DFT results

Q: What does r2SCAN with HSE06 band edges give for N on S's site in Cu2ZnSiSe2S2 [C2] (remark: further charges may be stable)?
A: The number of unpaired electrons per defect of charge 0 is 1 and the number of unpaired electrons per defect of charge -1 is 0.00.

Task: estimate the r2SCAN with HSE06 band edges result for a Ti-on-Sr antisite defect (TiSr) in tetragonal SrTiO3 (remark: further charges may be stable; By its imaginary polar vibration the perfect crystal would distort at 0 K, and these numbers are for the undistorted form).
Answer: number of unpaired electrons per defect of charge +2 0.00 and number of unpaired electrons per defect of charge +1 1

Task: estimate the r2SCAN with HSE06 band edges result for a N-on-S substitution (NS) in chalcopyrite CuGaS2 (remark: further charges may be stable).
Answer: number of unpaired electrons per defect of charge 0 1 and number of unpaired electrons per defect of charge -1 0.00

Task: estimate the r2SCAN+rVV10 with HSE06 band edges result for interstitial H in Nb2Se9 [P-1].
Answer: number of unpaired electrons per defect of charge 0 1 and number of unpaired electrons per defect of charge -1 0.00

Q: What does r2SCAN+rVV10 with HSE06 band edges give for a P-on-C substitution (PC) in C22H14 [P2_1] (Wyck. 2a, frac. coords. 0.4 0.46 0.58)?
A: The number of unpaired electrons per defect of charge +1 is 0.00, the number of unpaired electrons per defect of charge 0 is 1 and the number of unpaired electrons per defect of charge -1 is 0.00.

Task: estimate the r2SCAN with HSE06 band edges result for an O vacancy defect (VO) in Mg3WO6 [R-3] (crystallographic site 18f, atomic coordinates (0.02, 0.2, 0.4)) (remark: further charges may be stable).
Answer: number of unpaired electrons per defect of charge +2 0.00, number of unpaired electrons per defect of charge +1 1 and number of unpaired electrons per defect of charge 0 0.00

Q: What does r2SCAN with HSE06 band edges give for a S vacancy defect (VS) in Sr2ScGaS5 [Cmc2_1] (Wyck. 4a, frac. coords. 0 0.29 0.02) (remark: further charges may be stable)?
A: The number of unpaired electrons per defect of charge +2 is 0.00, the number of unpaired electrons per defect of charge +1 is 1 and the number of unpaired electrons per defect of charge 0 is 0.00.

Q: What does r2SCAN+rVV10 with HSE06 band edges give for a N-on-O substitution (NO) in BiCuO2 [P2_1/m] (atomic position 2e: 0.8, 0.25, 0.92)?
A: The number of unpaired electrons per defect of charge 0 is 1 and the number of unpaired electrons per defect of charge -1 is 0.00.